First-principles data

At the r²SCAN level, orthorhombic KNO3 (No. 59) shows a total magnetic moment per atom of 0.0 Bohr magnetons per atom. According to rev-vdW-DF2, LiB3N3I (P3) has a total magnetic moment per atom of 0.0 Bohr magnetons per atom. At the r²SCAN level, monoclinic SrTa2N4 (No. 10) shows a total magnetic moment per atom of 0.0 Bohr magnetons per atom. According to r²SCAN, tetragonal Pt4BeZn2 (No. 123) has a total magnetic moment per atom of 0.0 Bohr magnetons per atom.